DFT results

With DFT (PBE), we obtain for Zr6C5N in P-31m a density of states within about 0.4 eV of the Fermi level of 0.264 states/eV per atom.
With GFN1-xTB (tight binding), we obtain for the B$_{\mathrm{C}}$ defect (site 4 of 6) in trigonal NbSi$_{5}$C$_{6}$ in P3m1 (1 in 24) a density of states within about 0.4 eV of the Fermi level of 0.348 states/eV per atom.
With SCAN, we obtain for rhombohedral Hf$_{2}$ZrTi$_{2}$N$_{5}$ in R$\bar{3}$m a density of states within about 0.4 eV of the Fermi level of 0.348 states/eV per atom.
Calculations on trigonal Pd$_{2}$AuSn$_{2}$ in P3m1 with DFT (PBE) (remark: doubtful) yield a density of states within about 0.4 eV of the Fermi level of 0.316 states/eV per atom.
Calculations on a neutral Si vacancy (4-fold site) in Si2CGe in P63mc (32-atom cell) with WC yield a density of states within about 0.4 eV of the Fermi level of 0.185 states/eV per atom.
With DFT (PBEsol), we obtain for the Au$_{\mathrm{Ni}}$ defect in rhombohedral Ni$_{3}$Si in R$\bar{3}$m (under +1.2% of biaxial strain in the (111) plane, 8.33% Au) a density of states within about 0.4 eV of the Fermi level of 0.463 states/eV per atom.
With DFT-LDA, we obtain for monoclinic TiMoTe$_{4}$ in C2/m a density of states within about 0.4 eV of the Fermi level of 0.742 states/eV per atom.
Calculations on the neutral V$_{\mathrm{Ta}}$ defect in cubic Ta in Im$\bar{3}$m (32-atom cell) with r2SCAN meta-GGA yield a density of states within about 0.4 eV of the Fermi level of 1.138 states/eV per atom.